Within r²SCAN on HSE06 geometries, a nearest-neighbor Zr_Al–V_N pair in w-AlN (charge 0, spin 1, about Cs symmetry, nucleus: N with 4 Al at 1.88 to 1.92 Å, 3.64 Å from the atom with the most spin, mean of 2 alike) (remark: in a test radical the isotropic part was over 25% off the all-electron value) is found to have an a_iso(¹⁴N) of 9.30 MHz and an axial part b of the ¹⁴N hyperfine interaction (A∥ = a_iso + 2b) of 1.16 MHz.